DFT results

At the r2SCAN+rVV10 level, Co₃Bi₂S₂ [I2₁3, no. 199] shows a shear modulus μ of 38 GPa and a Young's modulus of 98 GPa.
According to r2SCAN, ilmenite-type ZnGeO3 [R-3] has a shear modulus μ of 63 GPa and a Young's modulus of 169 GPa.
At the r2SCAN level, Sr₄Ag₇Se₈ [P3m1, no. 156] shows a shear modulus μ of 15 GPa and a Young's modulus of 40 GPa.
According to r2SCAN+rVV10, Y₂Sn₃Te₆ [C2/m, no. 12] has a shear modulus μ of 23 GPa and a Young's modulus of 58 GPa.
At the r2SCAN level, YMnGe [P4/nmm] shows a shear modulus μ of 63 GPa and a Young's modulus of 152 GPa.
According to r2SCAN, Sc₂B₃C [Pmma, no. 51] has a shear modulus μ of 221 GPa and a Young's modulus of 494 GPa.
According to r2SCAN, Cs₂HfO₃ [Cmcm, no. 63] has a shear modulus μ of 21 GPa and a Young's modulus of 55 GPa.
At the r2SCAN+rVV10 level, Ag₂In₂Se₃S [C2, no. 5] shows a shear modulus μ of 13 GPa and a Young's modulus of 35 GPa.
At the r2SCAN+rVV10 level, CsHf₆Te₂Se₂ [P4mm, no. 99] shows a shear modulus μ of 28 GPa and a Young's modulus of 70 GPa.
At the r2SCAN+rVV10 level, EuCuSb [P6₃/mmc, no. 194] shows a shear modulus μ of 39 GPa and a Young's modulus of 96 GPa.
At the r2SCAN+rVV10 level, antimony thiophosphate [P1̄, no. 2] shows a shear modulus μ of 6 GPa and a Young's modulus of 15 GPa.
At the r2SCAN level, Cr₂AuB₂ [I4̄m2, no. 119] shows a shear modulus μ of 118 GPa and a Young's modulus of 295 GPa.
At the r2SCAN level, Rb₃Bi₇O₉Se₃ [P6₃, no. 173] shows a shear modulus μ of 9 GPa and a Young's modulus of 25 GPa.
According to r2SCAN, TaNb₂SnC₂ [P6₃/mmc, no. 194] has a shear modulus μ of 106 GPa and a Young's modulus of 274 GPa.
At the r2SCAN level, SrCN2 [Pnnm] shows a shear modulus μ of 22 GPa and a Young's modulus of 59 GPa.
At the r2SCAN level, Ag₃Pb₂Ge₃P₆ [I4̄3m, no. 217] shows a shear modulus μ of 34 GPa and a Young's modulus of 87 GPa.